Computed values

1. 4H-SiC (space group P63mc), S on C's site next to interstitial C, on the hexagonal site of C, net spin 0 μB at charge +2 and 1 μB at charge +1: HISS (remark: it has rearranged away from the named sites; the pair isn't bound at some charges; this method missed its lab check) (2+/1+) charge transition level above the VBM 1.49 eV, (2+/1+) charge transition level below the CBM 2.19 eV